Within HSE12s, the (11-20) surface of NaLi4NBr2 (R-3m) (5.7 Å film) is found to have a calculated band gap E_g of 2.40 eV.
monoclinic Zr5HfN5 (100) (C2/m, monoclinic) (9.6 Å slab) was studied in HSE06 (remark: doubtful), where its electronic density of states near the Fermi level (within about 0.2 eV) equals 0.350 states/eV per atom.
Within PBEsol+D3, O substituting for N (site 1 of 3) in Ga3AlN3P (Pm) (1 in 12) (remark: doubtful: it includes the strain energy of another functional's geometry) is found to have a substitutional energy of -1.28 eV.
tetragonal CoRh2Cr (I4/mmm, tetragonal) was studied in r2SCAN, where its unit cell dimension a equals 3.791 Å and its cell length c equals 7.223 Å.
Within HISS, a (10-10) film of KCoCl3 (about 12 Å thick (on the ordered crystal's own axes)) is found to have a max. atomic spin moment m_s of 2.701 μ_B.
When TiSrO3 (Pm-3m) is measured, the longitudinal speed of sound is 8.03 km/s (perovskite, isotropic aggregate), the transverse speed of sound is 4.77 km/s (perovskite, isotropic aggregate) and the Debye temperature is 490 K. cubic TiSrO3 was studied in PBEsol, where its polycrystalline P-wave velocity equals 8.149 km/s, its polycrystalline transverse sound velocity equals 4.774 km/s and its elastic Debye temperature θ_D equals 692.3 K.
Within HSE06, orthorhombic LuYS3 (110) (Cmcm, orthorhombic) (10.7 Å slab) is found to have a mean NN distance of 2.600 Å, a slab thickness between the outermost nuclei of 9.757 Å and a minimum interatomic distance of 2.545 Å.
Within r2SCAN, rhombohedral Al3Ag2 (10-11) (R-3m, rhombohedral) (7.6 Å slab) is found to have a WF of 4.30 eV.
Li substituting for Pd (next to 11 Ag and 1 Pd) in Pd3Ag13 (Amm2) (1 in 6) was studied in LDA, where its electronic density of states near the Fermi level (within about 0.4 eV) equals 0.270 states/eV per atom.
A neutral Sc self-interstitial in monoclinic Sc2Te3 (C2/m, monoclinic) (simulation box of 30 atoms) was studied in PBEsol, where its electronic density of states near the Fermi level (within about 0.4 eV) equals 0.313 states/eV per atom.
monoclinic ZrY5Sb6 (010) (C2/m, monoclinic) (19.3 Å slab) was studied in rev-vdW-DF2 (remark: doubtful: it includes the strain energy of another functional's geometry), where its γ_surf equals 1.19 J m-2.
tetragonal Rh3Ru (100) (I4/mmm, tetragonal) (3.8 Å slab) was studied in HSE06, where its electronic density of states near the Fermi level (within about 0.2 eV) equals 0.768 states/eV per atom.
Sn replacing Sb in monoclinic AlInPSb (Cc, monoclinic) (1/8 substitution) was studied in WC, where its calculated width of the largest electronic gap close to E_F equals 0.800 eV and its calculated occupied-unoccupied gap equals 0.000 eV.
Within PET-OMAD-S (machine-learned potential), monoclinic NbTaI6Br2 (C2, monoclinic) (remark: doubtful: it includes the strain energy of another functional's geometry) is found to have a formation energy from the elements of -0.73 eV per atom.
Sn4Te3Se (Pm-3m) was studied in r2SCAN, where its calculated density equals 6.259 g/cm3, its mean NN distance equals 3.143 Å, its unit cell dimension a equals 6.287 Å, its average nearest-neighbor distance around Te (CN = 6) equals 3.143 Å and its average nearest-neighbor distance around Se (CN = 6) equals 3.143 Å.
Within HSE06, Y replacing Ra in tetragonal Al2RaTe4 (I422, tetragonal) (1/4 substitution) (remark: doubtful) is found to have a net spin magnetic moment per cell of 0.500 μ_B and a max. atomic spin moment m_s of 0.165 μ_B.